Computed values

indium phosphide, Os on the In site (Os_In), charge-state-specific ground-state geometry by DFT-HSE06 -> lowest principal value of the elastic dipole (positive if it expands the crystal) (charge 0) -9.1 eV, middle principal value of the elastic dipole (positive if it expands the crystal) (charge 0) -8.8 eV, highest principal value of the elastic dipole (positive if it expands the crystal) (charge 0) -3.7 eV
cadmium (space group No. 194), cleavage along the (10-10) plane, fracture between atomic planes initially 1.71 Å apart, faces reconstructed with lateral cell size 2.96 × 11.61 Å by DFT-r2SCAN (remark: not checked against measurements; may depend on the slab's thickness) -> relaxed work of separation (both faces together, for the lowest structure found in r2SCAN) 1.147 J/m²
Zn at the Rh/α-Al₂O₃ coincidence phase boundary, (111) plane of Rh against the Al-terminated (0001) plane of α-Al₂O₃, solute coverage 1 atom per 0.75 nm², 3:1 coincidence cell, 30° rotation, Al₂O₃ strained -2.2% and -2.2% by DFT-r2SCAN (remark: not checked against measurements; an idealized interface, with no sites tried inside the Al2O3; the cell's two interfaces act on each other across the thin layer; the host has moments that may be an artifact) -> free-surface segregation energy from a substitutional site in bulk Rh (negative if bound) (solute on the Rh fracture surface) -0.53 eV
SiO2 on the polar faces of 4H-SiC, C atom (bonded to 1 N at 1.58 Å and 3 Si at 1.90 to 2.04 Å; bonded to the added N; 1.3 Å into the 4H-SiC from the interface at the Si face (0001) of 4H-SiC) at a Si dangling bond (backed by three C) with N in place of the Si (charge 0; 1.1 Å into the 4H-SiC from the interface at the Si face (0001) of 4H-SiC) in a stack by PBEsol ΔSCF on HSE06 geometries (remark: atoms' shifts narrowly missed their lab check; one small model of the interface) -> core-level C 1s binding-energy shift (relative to the mean line inside the 4H-SiC without the defect) 1.43 eV, initial-state part of the C 1s shift (relative to the mean line inside the 4H-SiC without the defect) 1.52 eV, final-state (screening) part of the C 1s shift (relative to the mean line inside the 4H-SiC without the defect) -0.09 eV
bare amorphous InGaZnO4, one impact of a neutral 15 eV Ar atom, incident along the normal, aimed at a point 0.1 Å from the highest In atom, on a line that passes 1.69 Å from O at the top and 0.10 Å from In 1.2 Å below the top, slab at 0 K, at the moment of the greatest force on the projectile by RPBE on r2SCAN geometries (remark: not checked against measurements; one trajectory, not a mean; a learned potential made the glass) -> potential energy (relative to the slab at rest and the projectile far away) 11.46 eV
Si–F bond-breaking reaction in the aqueous acid hydrolysis of Si(OH)₃-F by H₃O⁺, 1 M etchant, no further explicit water, associative path by ωB97M-V/SMD//B3LYP-D4 (remark: this method missed its lab check; with so few waters the separated reactants lie too high, so the etchant seems too reactive) -> Gibbs energy of the reactant complex relative to the separated reactants (25 °C) 5.2 kJ/mol, Gibbs energy of the first transition state relative to the separated reactants (Si-O forms and H transfer, 25 °C) 51.4 kJ/mol, Gibbs energy of the intermediate relative to the separated reactants (adduct, 25 °C) 28.4 kJ/mol, Gibbs energy of the second transition state relative to the separated reactants (Si-F breaks and H transfer, 25 °C) 140.1 kJ/mol, Gibbs energy of the product complex relative to the separated reactants (25 °C) 84.2 kJ/mol
magnesium oxide, vacancy–Li complex (v_O–Li_Mg), charge 0, spin 1/2, about C4v symmetry, nucleus: Li with 5 O at 1.98 to 2.16 Å, part of the defect, 4.46 Å from the atom with the most spin by DFT-HSE06 -> principal ⁷Li hyperfine value (smallest in size) 4.67 MHz, principal ⁷Li hyperfine value (middle in size) 4.67 MHz, principal ⁷Li hyperfine value (largest in size) 10.1 MHz
clean GaAs (110), reaction Si2H6(g) → SiH3* + SiH3* (dissociative adsorption; SiH3 goes to the Ga atom and SiH3 to the As atom) at two bonded surface atoms (bare Ga and bare As), surface cell area 1.35 nm² by RPBE//r2SCAN+rVV10 (remark: not checked against measurements) -> adsorption energy before reaction (negative if bound) 0.18 eV, reaction energy (from the separated reactants to the product) -0.06 eV